Task: estimate the GGA-PBEsol result for FeCuBa2O3S [P4/nmm].
Answer: E_f -1.85 eV/atom

Q: What does r²SCAN give for SrP [C2/m]?
A: The E_f is -1.04 eV/atom.

Task: estimate the GGA-PBEsol result for Al2PtRhFe2Ti2 [P-4m2] (remark: doubtful).
Answer: E_f -0.77 eV/atom

Q: What does SevenNet-0 (machine-learned potential) give for CaPdPO6 [P312]?
A: The E_f is -1.60 eV/atom.